{"compound": "Sr₂Pb₃O₈", "space_group": "C2/m, #12", "system": "lattice fixed to that of Sr₂Sn₃O₈", "method": "HSE06 hybrid DFT", "average distance from each atom to its closest neighbor [Å]": 2.161, "average Pb-site bond length (6 nearest neighbors) [Å]": 2.144}